## structurally amorphous Ti72Al18O10, amorphized by a melt-quench cycle
DFT (PBEsol) results
remark: a learned potential made the glass
typical nearest-neighbour O–O separation: 2.83 Å
typical distance from O to its nearest Al neighbor: 3.37 Å
typical distance from O to its nearest Ti neighbor: 2.00 Å
typical nearest-neighbour Al–Al separation: 2.74 Å
typical distance from Al to its nearest Ti neighbor: 2.66 Å
typical nearest-neighbour Ti–Ti separation: 2.66 Å